Simulation summary

Calculations on Si7C (Pmm2, #25) (+1.2% [010] uniaxial strain) with HSE06 hybrid DFT (remark: doubtful: the run may have ended in a false, metastable or unconverged electronic or spin state) yield a volume per atom of 17 Å³/atom.

With HSE06 hybrid DFT, we obtain for Mo2CrMn3 (R-3m) (-0.5% biaxial strain in the (0001) plane) a volume per atom of 12 Å³/atom.

With HSE06 hybrid DFT, we obtain for ScSnIO6 (P312, #149) ((0001) plane strained biaxially by +1.2%) a theoretical Eg (direct) of 2.189 eV.

Calculations on CdLuAsS (R3m, #160) with r2SCAN meta-GGA yield an enthalpy of formation of -1.0 eV/atom.

With WC, we obtain for TaNbCu2Si4 (P4mm) an enthalpy of formation of -0.5 eV/atom.

With MACE-MPA-0 (machine-learned potential), we obtain for In2Al2NSb3 (R3m, #160) a lowest zone-center optical phonon frequency (negative if imaginary) of -126.2 cm^-1.

Calculations on BaCa2SeO6 (R-3, #148) ((0001) plane strained biaxially by +1%) with GGA-PBEsol yield a total (electronic + ionic) dielectric constant of 14.

Calculations on HfTiNiSi3 (Amm2, #38) with MACE-MPA-0 (machine-learned potential) yield a volume per atom of 15 Å³/atom.